{"compound": "SrTe", "space_group": "Fm-3m, no. 225", "system": "in the unit cell of BaTe", "method": "PBEsol", "mean NN distance [angstrom]": 3.475, "⟨dNN⟩ (Sr site, 6-fold coordination) [angstrom]": 3.475}
{"compound": "Na2PtH4", "space_group": "I4/mmm, no. 139", "system": "+2% biaxial strain parallel to (001), zero out-of-plane strain", "method": "PBEsol", "mean NN distance [angstrom]": 1.897, "minimum distance from Na to its nearest neighbors [angstrom]": 2.513, "maximum distance from Na to its first-shell neighbors [angstrom]": 2.513}